First-principles data

Calculations on the (11-20) facet of trigonal FeNiTe$_{2}$ in P-3m1 (5.8-Å-thick slab) with PBE+rVV10L (remark: doubtful) yield a calculated energy band gap of 0.0 eV.

With HSE03, we obtain for Ge$_{P}$ in high-temperature tetragonal NbPO$_{5}$ (site fraction 1/4) (remark: doubtful: the moment doesn't fit the electron count, so bands are partly filled on this k-mesh) a calculated largest energy gap near the Fermi level of 4.531 eV, a calculated E$_{LUMO}$ − E$_{HOMO}$ of 0.000 eV, a total spin magnetic moment of the cell of 0.756 μ_B and a largest local magnetic moment (spin contribution) of 0.064 μ_B.

With PBE0@PBE, we obtain for a 2D sheet of rhombohedral InGaS$_{2}$ in R3m (4-layer-thick film) (remark: doubtful) an IP of 7.0 eV.

Calculations on Mo$_{W}^{0}$ in a sheet of WMo$_{2}$S$_{6}$ (36-atom simulation cell) with PBEsol yield a calculated largest energy gap near the Fermi level of 1.754 eV and a calculated E$_{LUMO}$ − E$_{HOMO}$ of 1.754 eV.

Calculations on a (001) film of PbS (about 15 Å thick) with HSE06 yield an IP of 4.4 eV.

With rigid-ion Morse (force field), we obtain for Mg3ZnSi2O8 in P-3m1 a G$_{VRH}$ of 46.97 GPa, a polycrystalline Young's modulus (Hill) of 123.8 GPa, an elastic stiffness coefficient c$_{11}$ of 142.6 GPa, an elastic stiffness coefficient c$_{12}$ of 88.11 GPa, an elastic stiffness coefficient c$_{13}$ of 67.30 GPa and an elastic stiffness coefficient c$_{33}$ of 332.2 GPa.

With r²SCAN, we obtain for α-NaH2N in Fddd a static ε$_{r}$ of 5.

Calculations on cubic CsRb$_{3}$H$_{4}$ in Pm-3m with optB88-vdW yield a formation energy of -0.3 eV/atom.